Computed values

the AgP₂ (001) surface [P2₁/c] (14.5 Å thin film) was studied in r²SCAN+D4 (remark: doubtful: it includes the strain energy of another functional's geometry), where its E_surf equals 1.23 J m-2.

Within DFT (PBEsol), the GaCu₂ScO₄ (112̄0) surface [P3̄m1] (7.7 Å thin film) is found to have an E_surf of 1.02 J m-2.

Within DFT (PBEsol), the ordered RuGe₀.₅Si₀.₅ (100) surface [P2₁] (9.5 Å thin film) is found to have an E_surf of 2.05 J m-2.

Within DFT (r2SCAN), the PtHfGe₂ (100) surface [Pmn2₁] (7.7 Å thin film) (remark: doubtful: it includes the strain energy of another functional's geometry) is found to have an E_surf of 1.49 J m-2.

the ordered Ge₀.₅Si₀.₅O₂ (110) surface [I4₁md] (8.6 Å thin film) was studied in DFT (PBE) (remark: doubtful: it includes the strain energy of another functional's geometry), where its E_surf equals 0.79 J m-2.

the TiSiC₂ (101̄0) surface [P6₃mc] (5.5 Å thin film) was studied in DFT (PBE), where its E_surf equals 1.72 J m-2.

the ordered Sc₀.₆Al₀.₄N (110) surface [I4/mmm] (4.3 Å thin film) was studied in DFT (PBEsol), where its E_surf equals 1.22 J m-2.

Within DFT (PBEsol), the RhLaGe₃ (100) surface [I4mm] (4.4 Å thin film) is found to have an E_surf of 1.17 J m-2.